Calculated properties

Formula  Space group  Case  Functional  Remark  Result
Ga3Al5P5As3  Cm  -  HSE06  -  calculated widest gap near the Fermi level 2.095 eV; calculated gap between filled and empty levels 2.095 eV
Ni3Co4Ru(110)  Pmm2  t_film = 10.1 Å  HSE06  doubtful  work function 4.65 eV
Al2ZnTi3  P4/mmm  -  PBEsol  -  density of states within about 0.4 eV of the Fermi level 0.910 states/eV per atom
YAg2In  Fm-3m  (110) surface, 9.7 Å film  HISS  doubtful: it includes the strain energy of another functional's geometry  surface energy 1.15 J/m2